Calculated properties

With r2SCAN+rVV10 with HSE06 band edges, we obtain for tetragonal CdSiAs2(110)/trigonal La2O2S(01-11) an Ev(CdSiAs2) - Ev(La2O2S) of 1.74 eV and an Ec(CdSiAs2) - Ec(La2O2S) of -0.89 eV. With r2SCAN+rVV10 with HSE06 band edges, we obtain for monoclinic Ta2O5(100)/hexagonal MoSe2(0001) an Ev(Ta2O5) - Ev(MoSe2) of -2.95 eV and an Ec(Ta2O5) - Ec(MoSe2) of 0.33 eV. Calculations on F-43m InAs(110) on P-4m2 CdZnTe2(112) [zincblende (110)] with HSE06 (remark: not checked against measurements) yield an Ev(InAs) - Ev(CdZnTe2) of 0.05 eV and an Ec(InAs) - Ec(CdZnTe2) of -1.19 eV. Calculations on trigonal SnSe2(0001)/hexagonal ZnO(0001)A with r2SCAN+rVV10 with HSE06 band edges yield an Ev(SnSe2) - Ev(ZnO) of -0.07 eV and an Ec(SnSe2) - Ec(ZnO) of -1.33 eV. Calculations on trigonal GeO2(10-11)/orthorhombic Si2CN4(100) with r2SCAN+rVV10 with HSE06 band edges yield an Ev(GeO2) - Ev(Si2CN4) of -2.01 eV and an Ec(GeO2) - Ec(Si2CN4) of -2.35 eV. Calculations on monoclinic As2Te3(001)/tetragonal GeO2(100) with r2SCAN+rVV10 with HSE06 band edges yield an Ev(As2Te3) - Ev(GeO2) of 3.95 eV and an Ec(As2Te3) - Ec(GeO2) of 0.87 eV. Calculations on orthorhombic SrZnO2(001)/trigonal ZrS2(0001) with r2SCAN+rVV10 with HSE06 band edges yield an Ev(SrZnO2) - Ev(ZrS2) of -0.68 eV and an Ec(SrZnO2) - Ec(ZrS2) of 1.51 eV. With r2SCAN+rVV10 with HSE06 band edges, we obtain for anti-bixbyite Mg3P2(100)/tetragonal AgGaSe2(101) an Ev(Mg3P2) - Ev(AgGaSe2) of -0.24 eV and an Ec(Mg3P2) - Ec(AgGaSe2) of 0.60 eV. With r2SCAN+rVV10 with HSE06 band edges, we obtain for Pnna GeAsSe(001) on P-421m AgYTe2(001) an Ev(GeAsSe) - Ev(AgYTe2) of -1.06 eV and an Ec(GeAsSe) - Ec(AgYTe2) of -0.22 eV. With r2SCAN+rVV10 with HSE06 band edges, we obtain for Pnma Sr2Ge(100) on P2/c ZnWO4(010) an Ev(Sr2Ge) - Ev(ZnWO4) of 3.95 eV and an Ec(Sr2Ge) - Ec(ZnWO4) of 0.39 eV. With r2SCAN+rVV10 with HSE06 band edges, we obtain for orthorhombic LiC(101)/monoclinic Sc2Si2O7(110) an Ev(LiC) - Ev(Sc2Si2O7) of 1.36 eV and an Ec(LiC) - Ec(Sc2Si2O7) of -0.39 eV. Calculations on tetragonal XeF2(110)/eulytite-type Bi4Ge3O12(110) with r2SCAN+rVV10 with HSE06 band edges yield an Ev(XeF2) - Ev(Bi4Ge3O12) of -0.85 eV.